Simulation summary

With DFT (PBEsol), we obtain for hcp Ru (11-24)[1-100] symmetric tilt grain boundary containing Ti (A = 0.65 nm² per solute) (remark: the same calculation in r2SCAN missed its lab check) a solute segregation energy to the lowest-energy site from a substitutional site in bulk Ru (negative if bound) of -0.42 eV.